First-principles data

With r2SCAN+D3(BJ)-ATM, we obtain for an oxygen-on-chlorine substitution (site 3 of 3) in TiN3Cl3 [P-1, #2] (O doping level: 16.7%) a total spin magnetic moment of the cell of 1 μ_B and a largest local magnetic moment (spin contribution) of 0.242 μ_B.
Calculations on an arsenic-on-sulfur substitution in La2SrS2F4 [I4/mmm, #139] (site fraction 1/8) with PBEsol yield a total spin magnetic moment of the cell of 1 μ_B and a largest local magnetic moment (spin contribution) of 0.493 μ_B.